formula; symmetry; system; experiment; functional; result
B1 aluminum nitride; -; Al-site Zn, 1 of 16 replaced; undoped AlN (wurtzite, P63mc): band gap 6.2 eV (298 K); WC; "calculated widest DOS gap near the Fermi level EF 4.481 eV; calculated electronic gap between occupied and empty levels 0.000 eV"
M-type gadolinium tantalate; C2/c, no. 15; -; -; HSE06 hybrid DFT; "calculated widest DOS gap near the Fermi level EF 5.632 eV; calculated electronic gap between occupied and empty levels 5.632 eV; maximum site-projected spin moment 6.942 μB"